Simulation summary

Within DD-RSH-CAM with spin-orbit coupling, BaSnS$_2$ (space group P2$_1$/c) (structure relaxed with r2SCAN+rVV10) is found to have a calculated E$_{gap}$ of 2.6 eV. In experiments on it, the band gap is 2.4 eV (monoclinic). Within r2SCANh, defect chalcopyrite zinc gallium selenide (space group I$\bar{4}$) (using the r²SCAN-relaxed structure) is found to have a calculated E$_{gap}$ of 2.6 eV. In experiments on it, the band gap is 2.2 eV (defect chalcopyrite, 298 K, approximate).